First-principles data

amorphous InGaZnO4 (a-InGaZnO4), O atom (bonded to 1 In, 1 Ga and 2 Zn; 3.33 Å from the defect) at interstitial H (charge -1; as H on metal; nearest metals Zn at 1.7 Å, Zn at 1.7 Å, In at 2.6 Å, Ga at 3.3 Å and Zn at 3.3 Å)
functional: r2SCAN meta-GGA
remark: such values missed their lab check; a learned potential made the glass; usually not the lowest form at this charge
¹⁷O NMR quadrupolar coupling parameter C_Q: 2.05 MHz
EFG tensor asymmetry: 0.42

a-InGaO (In:Ga = 3:1), O atom (bonded to 3 In and 1 Ga; 2.89 Å from the defect) at an O vacancy holding one H (charge -1; as H on metal; the missing O was bonded to 3 In and 1 Ga; nearest metals In at 2.0 Å, Ga at 2.1 Å, In at 2.5 Å, In at 3.3 Å and In at 3.6 Å)
functional: r2SCAN meta-GGA
remark: such values missed their lab check; a learned potential made the glass; it may ionize in a larger cell; metals trap two of the electrons, and in HSE06 such forms are almost never as stable as charge +1; includes a lasting rearrangement of the glass; the sign means little, as η is near 1
¹⁷O NMR quadrupolar coupling parameter C_Q: 2.64 MHz
EFG tensor asymmetry: 0.99

a-InGaO (In:Ga = 1:1), O atom (bonded to 2 In and 1 Ga; 3.73 Å from the defect) at interstitial H (charge -1; as a hydroxyl; nearest metals Ga at 2.5 Å, In at 2.6 Å, In at 2.8 Å, In at 2.9 Å and In at 3.0 Å)
functional: LAK on r2SCAN geometries
remark: such values missed their lab check; a learned potential made the glass; metals trap two of the electrons, and in HSE06 such forms are almost never as stable as charge +1; includes a lasting rearrangement of the glass
¹⁷O NMR quadrupolar coupling parameter C_Q: 4.75 MHz

amorphous InGaZnO_x (In/Ga/Zn molar ratio 2/1/1), O atom (bonded to 2 Ga and 1 Zn at 1.85 to 2.06 Å), quenched sample no. 1, free of defects
functional: r2SCAN meta-GGA
remark: such values missed their lab check; a learned potential made the glass
¹⁷O NMR quadrupolar coupling parameter C_Q: 4.46 MHz
EFG tensor asymmetry: 0.36

amorphous In-Ga-Zn oxide (In:Ga:Zn = 5:1:3), O atom (bonded to 3 In and 1 Zn at 1.99 to 2.25 Å), defect-free, quenched sample 4
functional: r2SCAN with semicore states
remark: such values missed their lab check; a learned potential made the glass
¹⁷O NMR quadrupolar coupling parameter C_Q: -1.66 MHz

amorphous InGaZnO_x (In/Ga/Zn molar ratio 1/3/2), O atom (bonded to 3 In and 1 Ga; 3.92 Å from the defect) at an O vacancy (charge 0; the missing O was bonded to 1 In and 3 Ga; nearest metals Ga at 1.4 Å, Ga at 1.5 Å, Ga at 2.4 Å, In at 2.4 Å and Ga at 3.2 Å)
functional: HSE06 on r2SCAN geometries
remark: such values missed their lab check; a learned potential made the glass
¹⁷O NMR quadrupolar coupling parameter C_Q: 2.99 MHz

amorphous InGaZnO_x (In/Ga/Zn molar ratio 1/3/6), O atom (bonded to 1 In, 1 Ga and 1 Zn; 3.93 Å from the defect) at interstitial H (charge -1; as a hydroxyl; nearest metals Zn at 2.4 Å, Zn at 2.4 Å, Zn at 2.6 Å, Ga at 2.7 Å and Ga at 2.8 Å)
functional: r2SCAN meta-GGA
remark: such values missed their lab check; a learned potential made the glass; metals trap two of the electrons, and in HSE06 such forms are almost never as stable as charge +1; includes a lasting rearrangement of the glass
¹⁷O NMR quadrupolar coupling parameter C_Q: 5.22 MHz
EFG tensor asymmetry: 0.41

amorphous InGaZnO_x (In/Ga/Zn molar ratio 4/2/3), O atom (bonded to 2 In and 2 Zn; 2.30 Å from the defect) at interstitial H (charge +1; as a hydroxyl; nearest metals Zn at 2.3 Å, Zn at 2.6 Å, Zn at 2.7 Å, In at 2.8 Å and In at 2.8 Å)
functional: HSE06 on r2SCAN geometries
remark: such values missed their lab check; a learned potential made the glass
¹⁷O NMR quadrupolar coupling parameter C_Q: 3.22 MHz

a-InZnO (In:Zn = 1:3), O atom (bonded to 2 In and 2 Zn; 3.65 Å from the defect) at interstitial H (charge -1; as a hydroxyl; nearest metals Zn at 2.6 Å, In at 2.7 Å, In at 2.8 Å, Zn at 2.9 Å and Zn at 2.9 Å)
functional: HSE06 on r2SCAN geometries
remark: such values missed their lab check; a learned potential made the glass; it may ionize in a larger cell; metals trap two of the electrons, and in HSE06 such forms are almost never as stable as charge +1
¹⁷O NMR quadrupolar coupling parameter C_Q: 4.18 MHz

amorphous In-Zn oxide (In:Zn = 1:5), O atom (bonded to 1 In and 3 Zn; 2.95 Å from the defect) at an O vacancy holding one H (charge -1; as H on metal; the missing O was bonded to 4 Zn; nearest metals Zn at 1.8 Å, Zn at 1.9 Å, Zn at 2.2 Å, Zn at 2.8 Å and Zn at 3.4 Å)
functional: r2SCAN meta-GGA
remark: such values missed their lab check; a learned potential made the glass; it may ionize in a larger cell; metals trap two of the electrons, and in HSE06 such forms are almost never as stable as charge +1
¹⁷O NMR quadrupolar coupling parameter C_Q: -2.57 MHz
EFG tensor asymmetry: 0.84

amorphous InGaZnO_x (In/Ga/Zn molar ratio 2/1/2), O atom (bonded to 2 Ga and 2 Zn; 2.99 Å from the defect) at interstitial H (charge +1; as a hydroxyl; nearest metals Ga at 2.3 Å, Ga at 2.3 Å, Zn at 2.7 Å, In at 2.8 Å and Zn at 3.0 Å)
functional: r2SCAN meta-GGA
remark: such values missed their lab check; a learned potential made the glass
¹⁷O NMR quadrupolar coupling parameter C_Q: 4.40 MHz
EFG tensor asymmetry: 0.71

amorphous InGaZnO_x (In/Ga/Zn molar ratio 3/1/2), O atom (bonded to 4 Zn; 2.60 Å from the defect) at an O vacancy holding one H (charge -1; as H on metal; the missing O was bonded to 2 In and 2 Zn; nearest metals In at 1.3 Å, In at 1.7 Å, In at 2.8 Å, Zn at 3.8 Å and Ga at 3.8 Å)
functional: r2SCAN meta-GGA
remark: such values missed their lab check; a learned potential made the glass; metals trap two of the electrons, and in HSE06 such forms are almost never as stable as charge +1
¹⁷O NMR quadrupolar coupling parameter C_Q: 1.08 MHz
EFG tensor asymmetry: 0.54

amorphous InGaZnO_x (In/Ga/Zn molar ratio 10/1/1), O atom (bonded to 2 In and 1 Ga; 3.49 Å from the defect) at interstitial H (charge +1; as a hydroxyl; nearest metals In at 2.7 Å, In at 2.7 Å, In at 2.8 Å, In at 2.8 Å and In at 2.9 Å)
functional: HSE06 on r2SCAN geometries
remark: such values missed their lab check; a learned potential made the glass
¹⁷O NMR quadrupolar coupling parameter C_Q: 4.10 MHz

amorphous InGaZnO_x (In/Ga/Zn molar ratio 3/1/1), O atom (bonded to 1 In, 1 Ga and 1 Zn at 1.83 to 2.25 Å), quenched sample no. 3, free of defects
functional: LAK on r2SCAN geometries
remark: such values missed their lab check; a learned potential made the glass
¹⁷O NMR quadrupolar coupling parameter C_Q: 3.32 MHz

amorphous InGaZnO_x (In/Ga/Zn molar ratio 1/1/2), O atom (bonded to 3 In; 3.34 Å from the defect) at an O vacancy (charge 0; the missing O was bonded to 1 In, 1 Ga and 2 Zn; nearest metals Zn at 1.6 Å, Zn at 1.7 Å, In at 2.1 Å, Ga at 2.9 Å and Ga at 3.7 Å)
functional: LAK on r2SCAN geometries
remark: such values missed their lab check; a learned potential made the glass; includes a lasting rearrangement of the glass
¹⁷O NMR quadrupolar coupling parameter C_Q: 2.99 MHz

amorphous Ga-Zn oxide (Ga:Zn = 1:2), O atom (neighbours Ga at 1.85 Å (which has 4 O), Zn at 1.94 Å (4 O), Zn at 2.08 Å (4 O), Zn at 2.24 Å (4 O); 2.65 Å from the defect) at interstitial H (charge -1; as H on metal; nearest metals Zn at 1.6 Å, Zn at 1.7 Å, Zn at 2.9 Å, Ga at 3.0 Å and Zn at 3.2 Å)
functional: HSE06 on r2SCAN geometries
remark: such values missed their lab check; a learned potential made the glass; usually not the lowest form at this charge
¹⁷O NMR quadrupolar coupling parameter C_Q: -2.77 MHz
EFG tensor asymmetry: 0.59